* WZ InAs(10-10) slab, 11.2 Å film: PBE electron affinity 4.19 eV; vs measured: InAs (zincblende, F-43m): electron affinity 4.92 eV (298 K)
* In4SbAs3 (P-43m): PBE D_calc 5.389 g cm⁻³, average nearest-neighbor distance ⟨dNN⟩ 2.708 Å, unit cell dimension a 6.285 Å, mean As–neighbor distance (4 nearest neighbors) 2.694 Å, mean Sb–neighbor distance (4 nearest neighbors) 2.808 Å